Calculated properties

The (100) face of InAsS (P2_1/m) (terminated by S over In) was studied in r2SCAN+rVV10, where its electron work function equals 4.52 eV. The (10-11) face of Ba-Al compound Ba7Al13 (P-3m1) (terminated by Al over Al and Ba) was studied in r²SCAN, where its electron work function equals 2.23 eV. The (110) face of La-Sn compound LaSn2 (Cmmm) (terminated by Sn over Sn and La) was studied in r²SCAN, where its electron work function equals 4.17 eV. Within r²SCAN, the (010) face of B33 HfNi (terminated by Hf over Ni) is found to have an electron work function of 3.97 eV. Within r²SCAN, the (100) face of YRh4Si2 (yttrium rhodium silicide) (Pnma) (terminated by Rh over Y) is found to have an electron work function of 3.49 eV. Within r²SCAN, the (0001) surface of Sr2CaAg2Al7 (R-3m) (ending in Sr over 3 Al) is found to have an electron work function of 1.77 eV. The (011) face of Ca-Cu-Al compound CaCu5Al7 (Imm2) (terminated by Al over Al and 2 Al) was studied in r²SCAN, where its electron work function equals 4.39 eV. Within r²SCAN, the (101) face of Ba2SrBN3 (P4/mmm) (terminated by a half layer of Sr over Ba) (remark: The ionisation energy lies outside the usual range, so it may be wrong) is found to have an electron work function of 1.26 eV. The (100) face of NbO-type MoN (terminated by Mo2N over MoN2) was studied in r²SCAN, where its electron work function equals 3.62 eV. As measured, MoN (phase not stated) has a work function of 5.33 eV (capacitor top electrode material). Within r²SCAN, the (0001) face of Ta2V3Si (tantalum vanadium silicide) (P6_3/mmc) (terminated by 3 V over Ta) is found to have an electron work function of 5.00 eV. The (111) face of B2 CoGa (terminated by Co over Ga) was studied in r²SCAN, where its electron work function equals 4.15 eV. Within r²SCAN, the (111) face of Cr-Al compound Cr3Al (Pm-3n) (terminated by a half layer of Al over 3 Cr) is found to have an electron work function of 4.03 eV. Within r²SCAN, the (10-10) face of ScPdGe (scandium palladium germanide) (P-62m) (terminated by Pd over Ge) is found to have an electron work function of 4.28 eV. Within r²SCAN, the (11-20) face of heazlewoodite (Ni3S2) (terminated by a half layer of Ni over 2 S) is found to have an electron work function of 4.46 eV. The (001) face of Sc-Zr-Zn compound Sc5ZrZn4 (P4/mmm) (terminated by Sc over Zn, Sc and Zn) was studied in r²SCAN, where its electron work function equals 3.33 eV. The (01-12) face of Sr2Pd3Ge (strontium palladium germanide) (R-3m) (terminated by a half layer of PdGe over Sr) was studied in r²SCAN, where its electron work function equals 2.97 eV.